[ωB97X-D3(BJ)] gas-phase oxidative addition Ru(C2H5)Cp(CO) + H2 → RuH2(C2H5)Cp(CO) (remark: a species has a lower, rearranged form): d(H–H) of the cleaved bond in the product = 2.73 angstrom, Mayer bond index of the former H–H bond in the product = 0.00, d(Ru–H) of the new bond in the product = 1.57 angstrom, Hirshfeld charge at the Ru center of the product = 0.32 e
[r²SCAN on HSE06 geometries] β-Si3N4 (P63/m), C on Si's site, charge -1, spin 1/2, about C1 symmetry, nucleus: N with 1 C at 1.44 Å and 2 Si at 1.75 to 1.76 Å, 1.44 Å from the atom with the most spin (remark: this charge is never the stable one; in a test radical the isotropic part was over 25% off the all-electron value): a_iso(¹⁴N) = -1.62 MHz, axial part b of the ¹⁴N hyperfine interaction (A∥ = a_iso + 2b) = 2.54 MHz
[HSE06 ΔSCF on r²SCAN geometries] amorphous form of InGaZnO₄, Zn atom (neighbours O at 1.96, 2.08 and 2.12 Å; H at 1.62 Å; nearest metal Zn at 2.88 Å; 1.62 Å from the defect) at an O vacancy holding one H (charge -1; as H on metal; the missing O was bonded to 1 In, 1 Ga and 1 Zn; nearest metals Ga at 1.4 Å, In at 1.7 Å, Zn at 2.2 Å, Zn at 3.3 Å and In at 3.5 Å) (remark: not checked against measurements; a learned potential made the glass; metals trap two of the electrons, and in HSE06 such forms are almost never as stable as charge +1; without the cell's charged background, about 0.2 eV higher per unit of positive charge): EB(Zn 2p) − ⟨EB(Zn 2p, defect-free film)⟩ = 0.01 eV
[ωB97M-V/SMD//B3LYP-D4 with no outer waters] aqueous [PtCl4(H2O)2], octahedral, singlet: E_HOMO = -10.474 eV, LUMO energy (may be a diffuse state) = -1.670 eV, solvation energy ΔE_solv in implicit solvent = -142.9 kJ/mol, dipole moment μ = 14.37 D
[harmonic transition-state theory on RPBE//rev-vdW-DF2] H atom transfer from adsorbed CHCHCH to the Al-terminated RuAl(100) surface, leaving CHCHC*: base-10 logarithm of the forward reaction rate constant in s⁻¹ at 200 °C = -3.7, base-10 logarithm of the forward reaction rate constant in s⁻¹ at 300 °C = -0.8, base-10 logarithm of the forward reaction rate constant in s⁻¹ at 400 °C = 1.3, log10 of the backward rate constant in site⁻¹ s⁻¹ at 300 °C and unit coverages = 5.6
[r²SCAN on HSE06 geometries] bixbyite indium(III) oxide, Ca replacing In, charge 0, spin 1/2, on the In site with 6 O at a mean 2.18 Å, about C1 symmetry, nucleus: In with 6 O at 2.13 to 2.20 Å, 2.16 Å from the atom with the most spin (remark: a lower, rearranged state exists): CQ(¹¹⁵In) = -78.3 MHz, spin-up minus spin-down electron count in the atom's Voronoi cell = -0.008 electrons
[RPBE//rev-vdW-DF2] the reaction Ru(C2H5)F4* + H* → RuF4* + C2H6* on Ru(0001) (remark: only an estimate, as no saddle converged): Ea relative to separately adsorbed reactants = 0.84 eV
[DLPNO-CCSD(T)/CBS//B3LYP-D4 plus ωB97M-V/SMD solvation with no outer waters and a literature proton hydration energy] acid dissociation equilibrium [Rh(H₂O)₆]³⁺ ⇌ [Rh(OH)(H₂O)₅]²⁺ + H⁺ in water (remark: the same calculation in ωB97M-V/SMD missed its lab check; the method's mean absolute error on like measurements is 4.4 log units): negative base-10 logarithm of the acid dissociation constant at 25 °C = -5.2
[HSE06 on r²SCAN geometries (VASP)] GaAs (F-43m), Y on Ga's site at the antiphase boundary on (110), after sliding sideways from the ideal structure, charge 0, relative to its site in the bulk (remark: not checked against measurements; the reference site may not be converged): E_seg (0.9 Å from the fault midplane, coordinated by 1 Ga + 3 As) = 0.754 eV, E_seg (3.0 Å from the fault midplane, coordinated by 4 As) = -0.175 eV
[ωB97M-V//ωB97X-D3(BJ)] gas-phase ligand-exchange reaction TaCl₅ + Al(C₂H₅)₃ → Ta(C₂H₅)Cl₄ + Al(C₂H₅)₂Cl (remark: not checked against measurements): molar reaction enthalpy ΔrH at T = 298 K = -59.6 kJ/mol, ΔG of reaction at 100 °C and 1 bar = -64.0 kJ/mol, ΔG of reaction at 200 °C and 1 bar = -65.5 kJ/mol, ΔG of reaction at 300 °C and 1 bar = -67.0 kJ/mol, ΔG of reaction at 400 °C and 1 bar = -68.6 kJ/mol
[rev-vdW-DF2] CH₃O adlayer on Si-terminated NbSi₂(101̄2), lateral cell area: 1.53 nm² (remark: not checked against measurements; the surface itself rearranges; may be far too high, as forms that rebuild the surface were set aside): ΔEf per adsorbate at θ = 12.4 nm⁻² (ref. CH₄(g), H₂O(g), H₂(g)) = 0.58 eV, ΔEf per adsorbate at θ = 13.0 nm⁻² (ref. CH₄(g), H₂O(g), H₂(g)) = 0.68 eV
[r²SCAN ΔSCF on r²SCAN+rVV10 geometries] clean Mo(110), surface Mo atom (bonded to 10 Mo, and to 2 O of the adsorbate; 0.1 Å above the adsorbate-free surface's top heavy atom) beside intact adsorbed hexafluoroacetylacetone (enol), adsorbed at a surface density of 0.89 × 10¹⁴ per cm² (remark: its lab check passed, but had no case like this): Fermi-referenced Mo 3d5/2 XPS binding energy calibrated to a single measured peak = 228.01 eV, Mo 3d5/2 core-level shift with respect to the substrate line = 0.11 eV, Mo 3d5/2 XPS shift due to initial-state effects, measured from the substrate's own peak = 0.27 eV, core-hole screening contribution to the Mo 3d5/2 BE shift relative to the substrate signal = -0.16 eV
[r²SCAN] amorphous InZnO_x (In/Zn = 1/1), In atom (neighbours O at 2.08, 2.18, 2.22 and 2.24 Å; H at 1.80 Å; nearest metal Zn at 3.00 Å; 1.8 Å from the defect) at an O vacancy holding two H (charge 0; as two H on metals; the missing O was bonded to 2 In and 1 Zn; nearest metals Zn at 1.9 Å, In at 2.0 Å, In at 2.1 Å, In at 3.1 Å and In at 3.4 Å) (remark: such values missed their lab check, which had only other elements; a learned potential made the glass; includes a lasting rearrangement of the glass): ¹¹⁵In quadrupolar coupling constant C_Q = -227 MHz, asymmetry parameter of the nuclear quadrupole interaction = 0.17
[rev-vdW-DF2] SiH₃N(CH₃)₂ on the Si-terminated PtSi(011) surface (axes b < a < c): ΔZPE_ads = 0.07 eV, adsorbate net charge from Bader charge analysis = -0.01 e, ΔΦ (after minus before adsorption) at one adsorbate per 1.58 nm² = -0.96 eV, largest harmonic frequency of the adsorbed species = 3028 cm^-1
[HSE06//r²SCAN+rVV10] 4H-SiC(0001), with one H on each top Si atom, after adsorbing 6.1 HCl per nm², removal of one surface atom as SiCl4(g), 0.98 nm² cell (remark: not checked against measurements; a rebuilt layer, which a real surface needn't reach; an upper bound; on the hexagonally stacked one of this polytype's two terraces): removal energy at the easiest site found, with any ligands taken from the surface = 1.02 eV
[r²SCAN] amorphous InGaO_x (In/Ga = 1/5), Ga atom (neighbours O at 1.85, 1.86, 1.87 and 1.88 Å; nearest metal Ga at 2.73 Å; 3.91 Å from the defect) at an O vacancy (charge +1; the missing O was bonded to 1 In and 2 Ga; nearest metals Ga at 1.5 Å, Ga at 2.5 Å, In at 2.6 Å, In at 3.4 Å and Ga at 3.6 Å) (remark: a learned potential made the glass; this form is never the stable one in HSE06): s-like net spin within the atom's PAW radius = 0.006 electrons, l = 1 projected spin population in the atom's PAW augmentation sphere = 0.004 electrons, atomic d spin population ρd within the PAW radius = 0.001 electrons
[ωB97M-V without VV10//ωB97X-D3(BJ)] gaseous MoH2Cl4, name: tetrachlorodihydridomolybdenum: electric dipole moment = 0.42 D
[transition-state theory on HSE06-D3(BJ)//r²SCAN+rVV10] amorphous SiO₂ with 4.1 OH per 100 Å² of surface, reaction [C4H10O2Si]H* + HfCl4 → [C4H10O2Si]HfCl3* + HCl at a full inhibitor layer of butyltrihydroxysilane (bound by Si(nBu)(OH)3 + H* → SiC4H11O2* + H2O; 2.8 per nm²), 1.45 nm² periodic slab, gas held at 10 Pa (remark: not checked against measurements; one patch of a glass that a learned potential made; the slab has a lower form; with estimated vibrations): log10 of the net rate per site in s⁻¹ at 150 °C, ignoring competing reactions = 3.7, log10 of the net rate per site in s⁻¹ at 250 °C, ignoring competing reactions = 4.1, log10 of the net rate per site in s⁻¹ at 350 °C, ignoring competing reactions = 4.1
[transition-state theory on ωB97M-V//r²SCAN+rVV10 (no better than guessing on published processes)] a-Si₃N₄ (4.3 NH₂/nm², 4.3 NH/nm²) vs. a-SiO₂ (4.1 OH/nm²), initial uptake of methoxo(methyl)bis(methylcyclopentadienyl)hafnium with no inhibitor, precursor partial pressure 10 Pa (remark: r2SCAN+rVV10 missed its lab check on sticking probabilities; first steps on ideal surfaces, not a film's selectivity; one patch of a glass that a learned potential made; the reference surface relaxed to a lower form; the slab has a lower form; this approach missed its lab check on selectivity): decadic logarithm of the uptake rate ratio r(Si₃N₄)/r(SiO₂) at 150 °C = -7.2, decadic logarithm of the uptake rate ratio r(Si₃N₄)/r(SiO₂) at 250 °C = -6.5, decadic logarithm of the uptake rate ratio r(Si₃N₄)/r(SiO₂) at 350 °C = -5.5
[B2GP-PLYP-D3(BJ)//ωB97X-D3(BJ)] gaseous SnCl2(PMe3), name: dichloro(trimethylphosphine)tin (remark: not checked against measurements): vertical IE = 8.40 eV, IE_ad = 7.95 eV, electron affinity E(optimized neutral) − E(optimized anion) = 0.73 eV, vertical detachment energy of the anion = 2.02 eV
[r²SCAN] In-substituted wurtzite Zn₀.₆₇Mg₀.₃₃O (cation-site fraction 8.33%) with compensating cation vacancies (cation-site fraction 4.17%), fully relaxed Zn₂₆Mg₁₆In₄O₄₈ supercell, one special quasi-random structure (remark: not checked against measurements): lattice constant a = 3.329 angstrom, unit-cell edge c = 4.987 angstrom
[r²SCAN-D4/SMD//B3LYP-D4] breaking of the Ti-O bond in a cluster model of TiO₂, Ti(OH)₃-OTi(OH)₃, on reaction with H₃PO₄ in the aqueous phase, 3 additional explicit H₂O, etchant at 1 mol L⁻¹, path starting with binding of the new group at the metal center (remark: this method missed its lab check; in ωB97M-V/SMD it lies below a neighboring minimum, so is no barrier from that side; includes the metal's uptake of water; the metal may hold too few waters; forms with a further bridge, which can be much lower, were left out): fourth transition-state free energy with respect to infinitely separated reactants (titanium–oxygen bond cleavage, 25 °C) = 0.9 kJ/mol
[CCSD(T)//ωB97X-D3(BJ)] gas-phase dissociative ionization e⁻ + V(OiPr) → V⁺ + OiPr + 2 e⁻ (remark: not checked against measurements): 0 K thermochemical threshold energy = 10.85 eV
[scalar-relativistic MP2] isolated neutral Cr–Y diatomic system, lowest state found, referenced to the free atoms (remark: not checked against measurements; far from CCSD(T), as second order isn't enough): two-body interaction energy at 1.3 Å separation = 21.83 eV, two-body interaction energy at 1.5 Å separation = 5.400 eV
[scalar-relativistic Hartree-Fock] an isolated pair of neutral Cl and Ir atoms, lowest electronic state found, relative to the separate atoms (remark: not checked against measurements; lacks spin-orbit coupling, which matters here): two-body interaction energy at 1 Å separation = 135.0 eV, two-body interaction energy at 1.1 Å separation = 84.16 eV, two-body interaction energy at 1.2 Å separation = 52.85 eV, two-body interaction energy at 1.3 Å separation = 33.16 eV, two-body interaction energy at 1.4 Å separation = 20.50 eV, two-body interaction energy at 1.5 Å separation = 12.26 eV
[r²SCAN-D4//ωB97X-D3(BJ)] gas-phase DI channel e⁻ + CHF₂CHF₂ → 2e⁻ + CHF₂CF₂⁺ + H, parent molecule: 1,1,2,2-tetrafluoroethane: 0 K thermochemical threshold energy = 13.11 eV
[rev-vdW-DF2] SiHI2 adsorbed on Mo/Si-terminated tetragonal MoSi2(110) (remark: this method missed its lab check; some starts fell apart, so it may be short-lived): formation energy relative to HI(g), SiH₄(g) and H₂(g) = -3.95 eV
[ωB97M-V//ωB97X-D3(BJ)] gaseous Rh(C2H4)Cp: 2S+1 (ground state) = 1
[a mean-field microkinetic model on optB88-vdW//rev-vdW-DF2 (worse than guessing on published processes)] thermal ALD of Mo3Si on Si-terminated Mo3Si(110) from Mo(PF3)6, then SiH3Cl, doses: 10 Pa for 2 s then 100 Pa for 10 s, with 5 s purges (remark: this model missed its lab check; no growth of Mo3Si; that may be false, as this functional puts deposition too far uphill): net per-cycle Mo growth at 100 °C = 0.00 atoms/nm², net per-cycle Si growth at 100 °C = 0.00 atoms/nm², net per-cycle Mo growth at 200 °C = 0.00 atoms/nm², net per-cycle Si growth at 200 °C = 0.00 atoms/nm², net per-cycle Mo growth at 300 °C = 0.00 atoms/nm², net per-cycle Si growth at 300 °C = 0.00 atoms/nm²
[HSE06 on r²SCAN+rVV10 geometries] polar orthorhombic ZrO₂ (space group 29) with cation-site Pb at 3.12% and compensating O vacancies on 1.56% of the O sublattice, unstressed, a single quasi-random Zr₃₁PbO₆₃ supercell, uniform P reversal in which polar and spacer layers trade places: calculated band gap (at the transition state) = 4.2 eV
[rev-vdW-DF2//r²SCAN+rVV10] N2O adsorbed on fluorinated monoclinic HfO2(001), with 7.6 bridging F per nm², coverage 0.95 per nm², intact (remark: not checked against measurements; one of several forms of this termination; the surface is metastable, as it has a lower form): Ead (negative values indicate attraction to the surface) = -0.43 eV
[a collision-limit estimate on r²SCAN-D4//PBE0-D3(BJ)] the gas-phase reaction SnMe3Br → SnMe2Br + Me (remark: not checked against measurements): log10 of an upper bound on the high-pressure rate constant in s⁻¹ at 200 °C = -9.9, log10 of an upper bound on the high-pressure rate constant in s⁻¹ at 300 °C = -4.9, log10 of an upper bound on the high-pressure rate constant in s⁻¹ at 400 °C = -1.4